DFT results

Q: What does PBEsol ΔSCF on r²SCAN+rVV10 geometries give for a surface Hf atom (bonded to 6 O, and to Cl of the adsorbate; 1.3 Å below the adsorbate-free surface's top heavy atom; one of 4 alike) beside the adsorbed product of the step ZrCl4 → ZrCl3* + Cl* on bare, unpassivated ($\bar{1}$11) surface of the monoclinic polymorph of HfO$_{2}$ (adsorbed at a surface density of 0.76 × 10¹⁴ per cm²) (remark: its lab check passed, but had no case like this; the product may have lower forms; less sure for a transition metal in a compound)?
A: The core-level Hf 4f7/2 binding-energy shift (relative to the substrate's own line) is 0.15 eV.